First-principles data

crystal, symmetry, system, theory, result
WPd6Zn, P4/mmm, -, DFT (PBEsol), C33 284.7 GPa; C44 114.1 GPa; polycrystalline Poisson's ratio ν (Hill average) 0.308; polycrystalline longitudinal elastic wave velocity vl 5.125 km/s; polycrystalline transverse sound velocity 2.700 km/s; θD from the mean sound velocity 369.3 K
NiCo2Ti, P4/mmm, -, r2SCAN-L, net magnetization 0.45 μB/atom
SrGe2Te3, P-3m1, -, DFT (PBEsol), electron effective mass 0.16 mₑ
AlPt3, Fm-3m, in the unit cell of Cu3Al, DFT (PBEsol), minimum optical phonon frequency ω_min at the Γ point (imaginary modes negative) 162.0 cm⁻¹
CsRb3K2As2, P3m1, +1% uniaxial strain along [0001], r2SCAN meta-GGA, mean transverse normal strain -0.184 %
CaWO4, I41/a, +2% uniaxial strain along [001], optB88-vdW, strain energy per atom 1.671 meV per atom; uniaxial normal stress (compression negative) 2.001 GPa
ZnVSe2, P-4m2, -, HSE06+D3(BJ), net magnetization 0.00 μB/atom
LuNbSe4, P2/c, -, PET-MAD-S 1.6 (machine-learned potential), G_VRH 27.48 GPa; VRH Young's modulus 72.91 GPa; maximum zone-centre vibrational frequency of the computational cell 291.2 cm⁻¹; polycrystalline Poisson's ratio ν (Hill average) 0.327; polycrystalline longitudinal elastic wave velocity vl 4.013 km/s; polycrystalline transverse sound velocity 2.036 km/s